Simulation summary

| crystal | space group | system | functional | remark | E_surf [J/m2] | lab value |
|---|---|---|---|---|---|---|
| Na6ZnSn2 | C2/m | (010) slab, 10.9 Å film | DFT-PBEsol | - | 0.40 | - |
| TaNbC | P3m1 | (11-20) slab, 7.8 Å film | DFT-PBEsol | - | 3.54 | - |
| Pb3S2Se | P-3m1 | (11-20) slab, 8.6 Å film | PW91 | doubtful: it includes the strain energy of another functional's geometry | 0.26 | - |
| ZnTe | - | (110) slab, 4.3 Å film | RPBE | doubtful: it includes the strain energy of another functional's geometry | 0.15 | surface energy 0.56 J/m² ((110) face, fracture energy, fracture experiments) |
| TiIrSi2 | P21/m | (010) surface, 6.0 Å film | DFT-r2SCAN | doubtful: it includes the strain energy of another functional's geometry | 1.46 | - |
| AlN | F-43m | (110) slab, 6.2 Å film | DFT-PBE | - | 2.20 | - |
| SrAgSF | P4/nmm | (100) slab, 6.1 Å film | DFT-PBEsol | - | 0.83 | - |
| AlCu | P-6m2 | (11-20) slab, 4.1 Å film | DFT-PBEsol | - | 1.42 | - |